PET-OMAD-S (machine-learned potential) gives tetragonal ZrSnC2 (P-4m2, no. 115) a volume of 16.2 Å³ per atom.
PET-MAD-S 1.6+D3(BJ) (machine-learned potential) predicts that monoclinic Hf4PtS8Se2 (Cm, no. 8) has a volume of 22.4 Å³ per atom.